SrCaCu2As2 in P-3m1 was studied in HSE06, where its computed VBM–CBM gap equals 0.62 eV.
Within GGA-PBEsol, the (110) surface of RhPdZnGa in P4mm (6.4 Å film) is found to have a surface energy per unit area of 1.48 J m-2.
Within r²SCAN+D3(BJ), Lu substituting for Te in hexagonal GaTe in P63/mmc (6.25% Lu) is found to have a cell parameter a of 4.046 angstrom, a c of 16.53 angstrom, a doped-site bond distance d_avg, averaged over the 3 nearest neighbours of 2.897 angstrom and a relative change in mean atomic volume of -3.865 %.
Au substituting for Hg (site 3 of 3) in Hg3Zn3SeTe5 in Pm (1 in 6) was studied in r²SCAN, where its energy of substitution equals 0.69 eV.
Na_Cd in orthorhombic Cu2CdSiS4 in No. 31 (sublattice concentration 1/4) was studied in r²SCAN, where its cell parameter a equals 7.679 angstrom, its unit cell dimension b equals 6.417 angstrom, its c equals 6.245 angstrom, its doped-site bond distance d_avg, averaged over the 4 nearest neighbours equals 2.651 angstrom and its relative change in mean atomic volume equals 0.636 %.
Within r²SCAN, Ga_Si (site 1 of 2) in trigonal Nb3WSi2C6 in No. 156 (sublattice concentration 1/6) is found to have a DOS within ~0.4 eV of EF of 0.391 states/eV per atom.
Within HSE12s+SOC, a (110)-cut slab of BaSr2Zn (thickness t ≈ 8 Å (ordered-cell indices), La substitution at the outermost Ba sites) is found to have a DOS within ~0.2 eV of EF of 0.989 states/eV per atom.
Within OFR2, hexagonal Sc3Si5 in No. 189 is found to have a computed VBM–CBM gap of 0.00 eV.
Within r²SCAN, a neutral Au-on-Rh antisite in La2Rh2Au in Cmmm (25-atom cell, from the pure elements) is found to have a defect formation enthalpy ΔHf of -0.17 eV.
A neutral O interstitial in MgCdHg2Se4 in P3m1 (32-atom cell, from the pure elements) was studied in MACE-MPA-0 (machine-learned potential) (remark: doubtful), where its defect formation enthalpy ΔHf equals -1.00 eV.
A (100)-cut slab of CaPd2InGa (roughly 9 angstroms thick, using the ordered phase's crystallographic axes) was studied in r²SCAN, where its work function equals 3.89 eV.
Within PET-OMat-S (machine-learned potential), ZrMn6AlIn5 in P-6m2 is found to have an incompressibility of 70 GPa.